First-principles data

NH4Cl in P-43m was studied in rVV10, where its formation energy from the elements equals -0.66 eV/atom. When NH4Cl (solid, Pm-3m) is measured, the formation enthalpy is -314.8 kJ/mol (298 K).